crystal, case, method, remark, result
"cleavage of Si(SiH3)F2-H at the Si-H bond by OH⁻ in the presence of N(CH3)4⁺ in aqueous solution, as a model of silicon", "3 further explicit waters, etchant at 1 mol/L, its parts already together, associative path", r2SCAN-D4/SMD//B3LYP-D4, "this method missed its lab check; in ωB97M-V/SMD it lies below a neighboring minimum, so is no barrier from that side", "TS3 Gibbs energy vs. free reactants (2 H transfers, 25 °C) -19.6 kJ mol⁻¹"
V_O near the a-HfO2/1L-WSe2 interface, "6.3 Å into the amorphous HfO2 from interface 1, at a site bonded to 3 Hf", HSE06+D3(BJ), one site in one model; one charge is only metastable; the glass itself may hold the carrier; a nearby site is lower; a lower state of another sort isn't counted; includes a wider rearrangement of the stack; not converged with the cell's size; a lower structure may be missing; this method missed its lab check; includes rebonding, "ε_vert(+1 → +2) − E_VBM(monolayer WSe2) 0.98 eV; Franck-Condon shift in the final state of the +1 → +2 charge transition 1.27 eV; total mass-weighted displacement, +2/+1 25.8 amu^½ Å"
"Sr/Zr co-substituted AlN in the layered hexagonal phase, kept flat, with cation-site fractions of 8.33% and 8.33%, respectively", "stress-free, one quasi-random Al40Sr4Zr4N48 cell", GGA-PBEsol, the same calculation in HSE06 missed its lab check, calculated bandgap energy (counting any defect levels) 1.90 eV
(0001)-oriented β-Si3N4 covered by NH2 and NH species at respective areal densities of 6.0 and 6.0 per nm², "etch step (*N)SiF3 + COF2(g) → *N(COF) + SiF4(g) (COF2 breaking the last Si-N back bond; once the site has reacted with 2 HF; the site also has a dative bond), 1.50 nm² cell", r2SCAN+rVV10, other bonds change too; the reference surface relaxed to a lower form, "highest occupied energy level of the slab relative to vacuum after the reaction step and removal of any gaseous product -4.66 eV; slab LUMO energy vs. vacuum after reaction, with any gas-phase product removed -0.67 eV; dipole moment change Δμ_z per cell (z pointing out of the surface, after minus before the step, any volatile product removed) 0.38 e Å"
clean Al(111), "band of the C-O stretch of CO bonded to Al (mixed with the C-O stretch of CO bonded to Mo; one mode per cell) at the reacting site after the step Mo(CO)6 → Mo(CO)5* + CO*, 1.1 nm² cell", GGA-PBEsol, the product may have lower forms, average length of the stretching bonds 1.156 Å
amorphous ternary oxide containing indium and gallium in a mole ratio of 1 to 2, "O atom (bonded to 1 In and 3 Ga; 3.90 Å from the defect) at an O vacancy (charge 0; the missing O was bonded to 3 In and 1 Ga; nearest metals In at 1.7 Å, Ga at 2.1 Å, In at 2.3 Å, In at 2.4 Å and Ga at 3.0 Å)", r²SCAN, not checked against measurements; a learned potential made the glass; with the core hole its sign may differ, "O 1s binding energy shift in the initial-state approximation, relative to the O mean in the pristine film 0.51 eV; O 1s binding energy shift in the initial-state approximation, relative to the same atom without the defect 0.21 eV"
interstitial C at the coincidence interface of RuAl(110) with O-terminated α-quartz SiO2(0001), "one solute atom per 1.26 nm², matched at 10:6 surface cells, rotated by 0°, SiO2 strained by 1.1% and -1%", GGA-PBEsol, "the same calculation in r2SCAN missed its lab check; an idealized interface, with no sites tried inside the SiO2; the partner has distorted; the interface was relaxed in a higher electronic state; the conductor would break within itself first; the fracture surfaces are metastable; the bare oxygen-rich face may have a lower form", "effect of solute on work of separation, per solute atom, Rice-Wang (positive = cohesion-enhancing, negative = embrittling), RuAl-side fracture surface carrying the solute -0.27 eV"
Si4O5N2 in non-crystalline form, "reaction Si-N + HCl → Si-Cl + H-N of one molecule with one Si-N bond, at one 1.73 Å bond picked as typical, with the attacked Si bonded to 2 O and 2 N, and the leaving N to 3 Si at angles of 123° and 125° to the bond", PBE0-D3(BJ) on r2SCAN+rVV10 geometries, "barely checked against measurements; a learned potential made the glass; probably about 0.2 eV too low, to judge by coupled cluster on molecules; the attacked bond doesn't fully break; a higher saddle may lie on the way", TS energy (relative to the isolated molecule and bare glass) 1.15 eV; activation energy relative to the molecule's lowest-energy state next to the bond 0.76 eV